Compound & Symmetry & Method & Result \\
\hline
YNi$_{5}$Ga$_{7}$ & Imm2, #44 & r²SCAN & interband ε$_{2}$ averaged over 800–2500 nm 49 \\
NASICON-type Li$_{3}$In$_{2}$(PO$_{4}$)$_{3}$ & R-3, #148 & r²SCAN & Pugh's ductility index (B/G) 2.03; v$_{l}$ 6.58 km/s; shear wave velocity 3.59 km/s; average sound speed v$_{avg}$ 4.00 km/s; Debye temperature 516 K; κ$_{min}$ 1.4 W/mK \\
Ag3HfTe4 & P-43m & r²SCAN+rVV10 & average partial charge on silver by Bader partitioning 0.01 e; average partial charge on hafnium by Bader partitioning 1.73 e; average partial charge on tellurium by Bader partitioning -0.44 e \\
Pd$_{12}$Pt$_{3}$Zn & P4/mmm, #123 & r²SCAN & Pd 4d orbital occupancy per atom 9.3; band center ε_4d − E$_{F}$ of occupied Pd states -2.65 eV; Pt 5d orbital occupancy per atom 9.0; band center ε_5d − E$_{F}$ of occupied Pt states -2.94 eV; Zn 3d orbital occupancy per atom 10; band center ε_3d − E$_{F}$ of occupied Zn states -6.93 eV \\